Calculated properties

Q: What does PET-MAD-S 1.6 (machine-learned potential) give for Sr2AuP [Fm-3m]?
A: The Hill-averaged shear modulus GH is 28.33 GPa, the Young's modulus E in the Hill approximation is 70.82 GPa, the single-crystal elastic constant C11 is 110.7 GPa, the single-crystal elastic constant C12 is 15.48 GPa, the single-crystal elastic constant C44 is 19.74 GPa and the VRH Poisson's ratio is 0.250.

Task: estimate the BEEF-vdW result for InGaSTe [P-3m1].
Answer: Hill-averaged shear modulus GH 9.26 GPa, Young's modulus E in the Hill approximation 23.24 GPa, single-crystal elastic constant C11 49.34 GPa, single-crystal elastic constant C12 17.52 GPa, single-crystal elastic constant C13 3.89 GPa and single-crystal elastic constant C33 17.35 GPa